DFT results

| formula | space group | system | theory | remark | result |
|---|---|---|---|---|---|
| Pt2SSe5Sn | P3m1, no. 156 | neutral S-site vacancy, 36-site supercell | rVV10 | - | DOS within ~0.4 eV of EF 0.278 states/eV per atom |
| (110) Hf2Ir3Mg surface | P4/mmm, no. 123 | 8.9 Å thick film | mBEEF | - | workfunction 4.53 eV |
| O6PbSrTe | P312, no. 149 | neutral interstitial Te, 27-atom supercell, elemental reference states | r2SCAN meta-GGA | - | formation energy 2.20 eV |
| Al3CoCuNi | P4mm, no. 99 | - | MACE-MPA-0 (machine-learned potential) | - | V/N 12.2 Å3/atom |
| BaO8RuV2 | P-3m1, no. 164 | - | r2SCAN meta-GGA | - | formation energy from the elements -2.39 eV/atom |
| (11-20) Ba2IrNiZn6 surface | R-3m, no. 166 | 13.2 Å thick film | HISS | - | theoretical energy band gap 0.00 eV |
| Nb14SnZn | P4/mmm, no. 123 | Zr dopant on a Nb site (site 1 of 5), 1 out of 28 | HSE12s | - | DOS within ~0.4 eV of EF 0.896 states/eV per atom |
| (100) Nb2ScSi2 surface | P4/mbm, no. 127 | 13.7 Å thick film | BEEF-vdW | doubtful: it includes the strain energy of another functional's geometry | surface energy 2.64 J m⁻² |
| A15 CoV3 | - | Zn dopant on a vanadium site, 1 out of 24 | SG4 | doubtful: it includes the strain energy of another functional's geometry | substitution energy E_sub 0.78 eV |
| spinel ZnGa2O4 | Fd-3m | W substituting for Zn, 1 in 4 | r2SCAN meta-GGA | - | lattice parameter along the a axis 8.428 Å; average distance from the dopant site to its 4 nearest neighbors 2.040 Å; lattice volume change on a per-atom basis 3.611 % |
| (001) MoV6W5 surface | Immm, no. 71 | 12.9 Å thick film | DFT (PBEsol) | - | workfunction 4.86 eV |
| ordered Ga0.2Al0.8P0.2As0.8 | Imm2, no. 44 | - | r2SCAN+D3(BJ) | doubtful: it includes the strain energy of another functional's geometry | formation energy from the elements -0.58 eV/atom |
| (110) AlLaZn surface | Pnma, no. 62 | 7.9 Å thick film | vdW-DF3-opt1 | - | workfunction 3.25 eV |
| Nb4Mn4Ni4AlGa3 | P-43m | - | r2SCAN-L | - | DOS within ~0.4 eV of EF 0.819 states/eV per atom |
| Ta3NbTi2C6 | P3m1 | neutral Ta vacancy (site 1 of 3), 48-atom cell, from the pure elements | r2SCAN+SOC | doubtful: it includes the strain energy of another functional's geometry | formation energy 4.26 eV |
| USbS | P4/nmm | - | DFT (PBEsol) | - | DOS within ~0.4 eV of EF 1.773 states/eV per atom; spin polarisation near the Fermi level 76.81 %; largest atomic spin magnetic moment 2.050 Bohr magnetons |